- trigonal Cd2ZnS2Te (No. 156): PET-OMat-S (machine-learned potential) lowest optical phonon at the zone centre (negative if imaginary) 33.68 cm⁻¹, mean lattice thermal conductivity at 300 K 2.051 W/(m K), lattice thermal conductivity across the c axis at 300 K 2.111 W/(m K), lattice thermal conductivity along the c axis at 300 K 1.929 W/(m K), mean lattice thermal conductivity at 300 K with a single isotope of each element 2.072 W/(m K)
- rhombohedral ordered Mg0.2Cd0.2Zn0.6S (No. 160): GGA-PBEsol (remark: without LO-TO splitting) top optical phonon 388 cm-1
- monoclinic In2BiSbSe4 (No. 10): PET-OMAD-S (machine-learned potential) (remark: without LO-TO splitting) top optical phonon 149 cm-1
- tetragonal YCr2SiP (No. 107): HSE06 hybrid DFT (remark: not the ground state; doubtful) volume 17 Å³/atom